{"formula": "LiCaCu2As2", "sg": "P-3m1", "xc": "DFT (PBEsol)", "twice the first moment of the Eliashberg function α²F(ω) [meV²]": 96, "Allen–Dynes logarithmic average frequency [meV]": 13.6, "thermodynamic critical magnetic field at 0 K [mT]": 0}
{"formula": "SrMg2Pt", "sg": "Cmcm", "xc": "DFT (PBEsol)", "twice the first moment of the Eliashberg function α²F(ω) [meV²]": 84, "Allen–Dynes logarithmic average frequency [meV]": 11.4}